Simulation summary

Task: estimate the MACE-MPA-0 (machine-learned potential) result for MgRu2B2 [P4/mbm].
Answer: ΔEf -0.30 eV per atom